DFT results

compound; system; functional; net moment [μB/atom]
NaLaO2; thin film exposing the (110) face, about 8 Å thick, with Sm for the outermost La; PBE; 0.50